Calculated properties

With PBEsol on HSE06 geometries, we obtain for the complex formed by boron on the silicon site and fluorine in an interstitial position in 4H-SiC (4H polytype, charge -1, spin 1/2, on the quasi-cubic site of Si, about C1 symmetry, nucleus: Si with 4 C at 1.83 to 1.89 Å, 4.29 Å from the atom with the most spin) (remark: this charge is never the stable one) a net spin on the atom (in its Voronoi cell) of 0.016 electrons.

Calculations on the band of the Si-O stretch of OH bonded to Hf and Si (one mode per cell) at the reacting site after the step (O)2HfCl2* + H2O → (O)2HfCl(OH)* + HCl (earlier: HfCl4 binds at O-H and loses Cl as HCl, then the grafted group loses Cl as HCl to another O-H) on amorphous SiO₂ surface carrying 4.1 × 10¹⁴ OH/cm² (in-plane cell area of 1.5 nm²) with HSE06-D3(BJ) (remark: not checked against measurements; one small patch, and a learned potential made the glass; the product may have lower forms) yield an infrared intensity (per cell, field normal to the surface) of 34 km/mol.

Calculations on an O atom (bonded to 3 Hf at 2.02 to 2.26 Å; 2.4 Å from the defect's centre; 4.5 Å into the monoclinic HfO2(010) from the electrode's outer plane) at an O vacancy (4.4 Å into the monoclinic HfO2(010) from the electrode's outer plane) in a stack of MIM structure with a monoclinic HfO₂(010) dielectric and TiN(001) electrodes with PBEsol ΔSCF on r2SCAN geometries (remark: atoms' shifts narrowly missed their lab check; one small model of the interface; the stack has a lower, rebuilt form) yield a core-level O 1s binding-energy shift (relative to the same atom without the defect) of 0.34 eV, an initial-state part of the O 1s shift (relative to the same atom without the defect) of 0.39 eV and a final-state (screening) part of the O 1s shift (relative to the same atom without the defect) of -0.05 eV.

With RPBE on rescaled rev-vdW-DF2 geometries, we obtain for N migration toward the Co/Si-terminated (100) face of CoSi from just beneath it (1.3 N nm⁻², initial state: lowest-energy site 2.15–4.3 Å deep, final state: lowest-energy site ≤ 2.15 Å deep) (remark: not checked against measurements; a lower route may have been missed) an overall barrier (without zero-point energy) of 0.96 eV.

Calculations on interstitial H in amorphous In-Sn-Zn oxide (In:Sn:Zn = 3:1:2) (mean over samples, Fermi level at the conduction band minimum, against ½H2) with DD-PBE0 (remark: a learned potential made the glass; not checked against measurements) yield a formation energy at the most stable site (charge +1) of -1.03 eV and a formation energy at the most stable site (charge -1, counting only the hydride at -1) of 0.80 eV.

With rev-vdW-DF2, we obtain for the band of the rock of CH2 bonded to C and Ir (mixed with the rock of CH3 bonded to C; one mode per cell) at the reacting site before the step Et* + H* → C2H6 (earlier: C2H6 dissociates at a bond to H) on bare Ir(111) (1.0 nm² cell) (remark: not checked against measurements) an infrared intensity (per cell, field normal to the surface) of 0.0 km/mol.

With optB88-vdW on rev-vdW-DF2 geometries, we obtain for an ordered monolayer of the carboxylic acid C12H25NO2 (R-COOH → RCOO* + ½ H2, R = 11-aminoundecyl) on bare Co(0001) substrate (molecular coverage 3.81 nm⁻², 1 per periodic cell) (remark: not checked against measurements) a reaction energy per molecule (from the uncoated surface and the gas, negative if favourable) of -2.46 eV.

With DFT-HSE06, we obtain for rhodium on the gallium site in Ga₃AlP₄ (P-43m) (ordered phase of the alloy) (remark: less sure for a partly filled d or f shell; a charge may not be stable; a lower state may be missing) a transition level above valence band (+2/+1) of 0.04 eV and a transition level below conduction band (+2/+1) of 2.25 eV.

With LAK ΔSCF on r2SCAN geometries, we obtain for a Ga atom (with a share of the trapped electrons; neighbours O at 1.85, 1.90 and 1.90 Å; nearest metal Ga at 2.43 Å; 1.11 Å from the defect) at an O vacancy (charge 0; the missing O was bonded to 1 In and 2 Ga; nearest metals Ga at 1.1 Å, Ga at 1.7 Å, In at 2.6 Å, In at 3.0 Å and Zn at 3.3 Å) in a-InGaZnO (In:Ga:Zn = 2:1:1) (remark: not checked against measurements; a learned potential made the glass) a core-level Ga 2p binding-energy shift (relative to its element's mean in the defect-free film) of -0.54 eV.

Calculations on Sc(Me-amd)Cp adsorbed on Sc/Si-terminated ScSi(010) (axes c < a < b) (Me-amd: N,N'-dimethylacetamidinate) with rev-vdW-DF2 (remark: this method missed its lab check) yield a formation energy (against Sc(s), CH4(g), NH3(g) and H2(g)) of 5.13 eV.

With DFT-r2SCAN, we obtain for the complex formed by carbon on the oxygen site and titanium on the hafnium site in monoclinic HfO₂ (P2₁/c) (O site (3 × Hf, 2.04–2.14 Å), q = +2) a Bader charge of O (mean over 2 atoms 3.4 Å from the defect's centre, the lower in value of 2 sorts there) of -1.33 e, a Bader charge of O (one atom 3.4 Å from the defect's centre, the higher in value of 2 sorts there) of -1.29 e, a Bader charge of Hf (one atom 4.1 Å from the defect's centre) of 2.66 e and a Bader charge of O (one atom 4.2 Å from the defect's centre) of -1.35 e.

With DFT-HSE06, we obtain for the complex formed by aluminum on the hafnium site and aluminum on the hafnium site in HfZrO₄ (Pc) (polar orthorhombic phase, Hf and Zr in alternate (001) planes, charge -1, spin 1/2, about C1 symmetry, nucleus: Zr with 7 O at 2.05 to 2.35 Å, 3.52 Å from the atom with the most spin) (remark: this charge is never the stable one; the isotropic part is numerically unsure by about 3 MHz; the isotropic part lacks core polarization) a principal ⁹¹Zr hyperfine value (smallest in size) of 2.30 MHz, a principal ⁹¹Zr hyperfine value (middle in size) of 3.09 MHz and a principal ⁹¹Zr hyperfine value (largest in size) of 3.47 MHz.

With HSE06 ΔSCF on r2SCAN geometries, we obtain for a Ga atom (with a share of the trapped electrons; neighbours O at 1.86, 1.86 and 1.91 Å; nearest metal Ga at 2.40 Å; 1.43 Å from the defect) at an O vacancy (charge 0; the missing O was bonded to 3 Ga; nearest metals Ga at 1.4 Å, Ga at 1.6 Å, Ga at 2.6 Å, Ga at 3.3 Å and Ga at 3.3 Å) in amorphous gallium zinc oxide with an atomic Ga:Zn ratio of 5:1 (remark: not checked against measurements; a learned potential made the glass; includes a lasting rearrangement of the glass) a core-level Ga 2p binding-energy shift (relative to its element's mean in the defect-free film) of -0.23 eV.

Calculations on the metal atom (of those within 4 Å) whose 1s level changes most at interstitial H (charge +1) in amorphous InGaZnO₄ with HSE06 on r2SCAN geometries (remark: such values missed their lab check, which had only other elements; a learned potential made the glass; some sites include a lasting rearrangement of the glass) yield a size of the quadrupole coupling C_Q of ¹¹⁵In (mean over 13 sites where that is In) of 239 MHz, a size of the quadrupole coupling C_Q of ¹¹⁵In (lowest of 13 sites where that is In) of 55 MHz, a size of the quadrupole coupling C_Q of ¹¹⁵In (highest of 13 sites where that is In) of 358 MHz, a scatter (1σ) of the size of the quadrupole coupling C_Q of ¹¹⁵In (over 13 sites where that is In) of 77 MHz and a size of the quadrupole coupling C_Q of ¹¹⁵In (mean over the 6 sites where it's bonded to 6 O) of 211 MHz.

Calculations on Ce on Ga's site in GaAl3P4 (P-43m) (an ordered alloy) with r2SCAN with HSE06 band edges (remark: less sure for a partly filled d or f shell; not checked against measurements) yield a transition level above valence band (+1/0) of 0.57 eV and a transition level below conduction band (+1/0) of 1.74 eV.

Calculations on vanadium (V, which isn't a vacancy) on Al's site in InAlP2 (P-4m2) (in the growth that favours it most, with chemical potentials relative to the elements of -1.72 eV for V and -1.37 eV for Al) with r2SCAN with HSE06 band edges (remark: not checked against measurements) yield a formation energy with Fermi level at valence band top (charge +2) of 1.24 eV, a formation energy with Fermi level at valence band top (charge +1) of 1.08 eV, a formation energy with Fermi level at valence band top (charge 0) of 1.38 eV, a formation energy with Fermi level at valence band top (charge -1) of 3.09 eV, a formation energy with Fermi level at valence band top (charge -2) of 5.84 eV and a formation energy with Fermi level in mid gap of 1.38 eV.

Calculations on the bond-breaking step RhCl₃* → RhCl₂* + Cl* on hydrogen-precovered rhodium (111), 11.9 H nm⁻² (in-plane cell area 1.01 nm²) with r2SCAN+rVV10//rev-vdW-DF2 (remark: the same calculation in rev-vdW-DF2 missed its lab check on clean surfaces' barriers; the slab's lower magnetic state isn't used) yield an activation barrier from the adsorbed reactant of 0.26 eV and an energy of the transition state relative to the gas-phase reactant of -3.80 eV.

Calculations on ZnEt2 adsorbed on Ge(110), with one H on each top Ge atom (non-dissociative adsorption, θ = 0.74 nm⁻²) with ωB97M-V//r2SCAN+rVV10 (remark: not checked against measurements) yield an adsorption energy (negative if bound) of -0.51 eV.

Calculations on substitutional Cl–V_Al pair diffusion along the Σ3 (112)[1-10] symmetric tilt grain boundary in CsCl-type NiAl with RPBE (remark: not checked against measurements; the defect's lowest form includes an antisite, and might come apart; a path might leave an antisite behind; a lower path may exist) yield a migration barrier (along [1-10]) of 2.10 eV, a migration barrier (along [11-1]) of 2.30 eV, a migration barrier in the easiest direction minus the bulk's of 0.25 eV and a migration barrier in the easiest direction minus the bulk's, plus the segregation energy of -0.79 eV.

Calculations on cobalt on the lanthanum site in hexagonal La₂O₃ (P-3m1) (spin magnetic moments of 4 and 3 μB in charge states 0 and -1, respectively) with HISS + one-dimensional multiphonon theory with HSE06 coupling (remark: the host also self-traps holes; from an extrapolated curve; other routes probably dominate; such values missed their lab check badly, and real capture can be far faster) yield a direct multiphonon capture cross-section at 300 K (hole capture at charge -1) of 2.9e-17 cm².

With LAK ΔSCF on r2SCAN geometries, we obtain for an O atom (bonded to 3 Hf at 2.07 to 2.16 Å; 4.0 Å from the defect's centre; 4.4 Å into the monoclinic HfO2(010) from the electrode's outer plane) at C on O's site (1.4 Å outside the electrode's outer plane) in a stack of monoclinic HfO2(010) between W(110) electrodes (remark: atoms' shifts narrowly missed their lab check; one small model of the interface; atoms move off their sites; the shift's zero is unsure by a few tenths of an eV) a core-level O 1s binding-energy shift (relative to the mean line 3 to 5.5 Å from the metal in the monoclinic HfO2(010) without the defect) of -0.09 eV.

Calculations on a Zn atom (bonded to 4 O; to 5 O without the defect; 3.93 Å from the defect) at an O vacancy holding one H (charge -1; as H on metal; the missing O was bonded to 3 Ga; nearest metals Ga at 1.2 Å, Ga at 1.8 Å, Ga at 2.8 Å, Ga at 2.9 Å and Zn at 3.5 Å) in amorphous gallium zinc oxide with an atomic Ga:Zn ratio of 2:1 with LAK on r2SCAN geometries (remark: such values missed their lab check; a learned potential made the glass; metals trap two of the electrons) yield a quadrupole coupling C_Q of ⁶⁷Zn of 28.6 MHz.

With DFT-HSE06, we obtain for interstitial H in a non-crystalline In-Sn-Zn mixed oxide (In:Sn:Zn = 4:1:1 by moles of metal) (remark: a learned potential made the glass; the activation energy is too high, to judge by measurements on In-Ga-Zn oxides) a standard deviation over samples of the long-range migration barrier from the deepest site (charge +1) of 0.15 eV.

Calculations on a freestanding (111)-oriented monoclinic ZrO₂ (P21/c) thin film with a thickness of 6 cation layers (no adsorbates, 1 Ti_Zr per 49 Å² supercell, dopants in the outermost cation plane) with LDA on r2SCAN+rVV10 geometries (remark: not checked against measurements) yield a solution energy (taking up rutile TiO2 and giving off monoclinic ZrO2) of 0.010 eV per Ti and a change on doping in the vacuum-level step (face near the dopants minus far face) of 0.28 eV.

With DFT-HSE06, we obtain for O vacancy with 2 added H atoms near the amorphous SiO₂/amorphous InGaZnO₄ interface (depth in a-InGaZnO₄ = 2.2 Å, relative to interface 2) (remark: one site in one model; the passivant doesn't stay bonded at the defect) a net spin moment (charge state +4) of 0.00 μB.

With ωB97M-V//ωB97X-D3(BJ), we obtain for the product complex of the gas-phase silylation Ni(tmeda)Cl2 + SiH4 → Ni(tmeda)(SiH3)Cl + HCl (triplet; tmeda: tetramethylethylenediamine) (remark: not checked against measurements) an enthalpy at 298 K relative to the separated reactants of 109.4 kJ/mol.

Calculations on thermal MoSi₂ ALD on Si-terminated hexagonal MoSi₂(10-11) using a MoCl₄/SiH₃Cl pulse sequence (doses: 10 Pa for 2 s then 100 Pa for 10 s, with 5 s purges) with a mean-field microkinetic model on rev-vdW-DF2 (worse than guessing on published processes) (remark: this model missed its lab check; some by-products' volatility is assumed; saturation is unsure, as dense layers rebuild the surface; no growth of MoSi2; that may be false, as this functional puts deposition too far uphill) yield a net Mo growth per cycle (100 °C) of 0.00 atoms/nm² and a net Si growth per cycle (100 °C) of 0.00 atoms/nm².

Calculations on the complex formed by scandium on the aluminum site and a nitrogen vacancy defect in AlN (charge -2, spin 1/2, about C1 symmetry, nucleus: Al with 4 N at 1.86 to 1.90 Å, 5.27 Å from the atom with the most spin) with r2SCAN on HSE06 geometries (remark: the isotropic part lacks core polarization) yield an isotropic ²⁷Al hyperfine coupling a of 30.6 MHz and an axial ²⁷Al hyperfine coupling b (A∥ = a + 2b) of 1.99 MHz.

With HSE06-D3(BJ)//r2SCAN+rVV10, we obtain for the ligand transfer F* + SOCl2 → Cl* + SOFCl, which hands Cl to a top Hf atom (originally bonded to 6 F) on amorphous HfF₄ (surface area of 1.39 nm² per cell) (remark: not checked against measurements; one site of one small amorphous model) an adsorption energy before reaction (negative if bound) of -0.99 eV, a reaction energy (from the separated reactants to the separated products) of 0.08 eV, a reaction energy (from the separated reactants to the adsorbed products, before desorption) of -0.21 eV and a desorption energy of the gaseous product of 0.30 eV.

With LDA on r2SCAN+rVV10 geometries, we obtain for a freestanding (-111)-oriented monoclinic HfO₂ (P21/c) thin film with a thickness of 6 cation layers (with 2 H2O taken up on each face, doped with 1 Al for Hf and 1 interstitial H per 44 Å² cell, dopants in the outermost cation layer) (remark: not checked against measurements) a solution energy (taking up corundum and H2O and giving off monoclinic HfO2) of 0.258 eV per Al.

With r2SCAN+rVV10, we obtain for the band of the C-H stretch of CH3 bonded to N (the 4th highest in wavenumber of 4 such; one mode per cell) at the reacting site after the step Ti(NMe2)4 → Ti(NMe2)3* + NMe2* on adsorbate-free Ru(0001) (in-plane cell area of 1.0 nm²) (remark: not checked against measurements; the product may have lower forms) an infrared intensity (per cell, field normal to the surface) of 0.8 km/mol.

Calculations on the elementary step CCHCHCHC* → CCHCHCC* + H* over Al/Ir-terminated IrAl(110) with 15.6 Al adatoms per nm² (in-plane cell area 1.02 nm²) with rev-vdW-DF2 (remark: not checked against measurements; the surface itself rearranges) yield a reaction energy (each species adsorbed separately) of 0.75 eV.